| crystal | symmetry | case | functional | remark | substitution energy [eV] |
|---|---|---|---|---|---|
| cubic BaSnO3 | Pm-3m | In substituting for Sn, 1 in 8 | PET-MAD-S 1.6 (machine-learned potential) | - | 1.98 |
| WVS4 | P-6m2, no. 187 | niobium atom occupying a tungsten lattice site, substituted fraction x = 1/4 | PBE+D3(BJ) | - | -0.52 |
| TaNbP2 | Imm2 | Si substituting for P (next to 4 Nb and 2 Ta), 1 in 18 | r²SCAN+D3(BJ) | - | 1.70 |
| NiAgCu2Al2 | P4mm | Au substituting for Ni, 1 in 4 | WC | doubtful: it includes the strain energy of another functional's geometry | 0.39 |
| monoclinic Ta<sub>5</sub>NbN<sub>6</sub> | Cm | Zr replacing Ta (ZrTa) (site 4 of 4), 1 in every 10 substituted | PET-OMat-S (machine-learned potential) | - | -0.94 |
| InGaN2 | P3m1 | Zn substituting for In, 1 in 9 | DFT-PBE | - | 0.87 |
| NbSnS2 | P63/mmc | In substituting for Sn, 1 in 8 | DFT-PBEsol | - | 0.05 |
| Mg3ZnO4 | Pm-3m | Li substituting for Zn, 1 in 4 | PW91 | doubtful: it includes the strain energy of another functional's geometry | -0.20 |
| trigonal Li<sub>5</sub>CuCl<sub>6</sub> | P3m1 | Cd replacing Li (CdLi) (site 2 of 5), 1 in every 15 substituted | RPBE | doubtful: it includes the strain energy of another functional's geometry | 3.31 |
| rhombohedral TiNbRu<sub>4</sub>Al<sub>2</sub> | R-3m | Ge replacing Al (GeAl), 1 in every 8 substituted | DFT-PBEsol | - | 0.11 |
| monoclinic PtPdGeSi | P2<sub>1</sub>/m | Ga replacing Ge (GaGe), 1 in every 8 substituted | r²SCAN+rVV10 | doubtful: it includes the strain energy of another functional's geometry | -0.69 |
| trigonal ZrSnSe<sub>3</sub>Te | P3m1 | Sb replacing Sn (SbSn), 1 in every 4 substituted | SevenNet-l3i5 (machine-learned potential) | doubtful: it includes the strain energy of another functional's geometry | 0.55 |